Simulation summary

LAK on r2SCAN geometries run on InGaZnO4 (amorphous, low density, 4.75 g/cm³), O atom (bonded to 1 In and 2 Ga; 3.71 Å from the defect) at an O vacancy holding one H (charge -1; as H on metal; the missing O was bonded to 1 In, 1 Ga and 1 Zn; nearest metals In at 1.7 Å, Zn at 1.8 Å, Ga at 2.3 Å, In at 3.7 Å and In at 4.2 Å) (remark: such values missed their lab check; a learned potential made the glass; metals trap two of the electrons, and in HSE06 such forms are almost never as stable as charge +1) finished: ¹⁷O quadrupole coupling constant (C_Q) = 3.53 MHz